DFT results

DFT-PBEsol gives the band of the skeletal bend at C bonded to three C and Ru (mixed with the antisymmetric Ru-C stretch of CH bonded to two C and Ru; one mode per cell) at the reacting site before the step O-H* + O-Ru(EtCp)* → (O)2Ru* + EtCpH (earlier: Ru(EtCp)(dmpd) binds at O-H and loses dmpd as Hdmpd; dmpd = 2,4-dimethylpentadienyl) on amorphous SiO2 with a surface OH density of 4.1 nm⁻² (1.5 nm² surface cell) (remark: not checked against measurements; one small patch, and a learned potential made the glass) an infrared intensity per cell for polarization perpendicular to the surface of 0.1 km/mol. DFT-PBEsol predicts that the band of the C-H stretch of CH bonded to three Si (one mode per cell) at the reacting site before the step Cl* + H* → HCl(g) (at the two atoms of one dimer (Si-Cl and C-H)) on otherwise bare Si(001)-2×1 (2.4 nm² surface cell) (remark: not checked against measurements; rough, from few k-points) has an IIR per cell (in-plane, x + y) of 3.9 km/mol.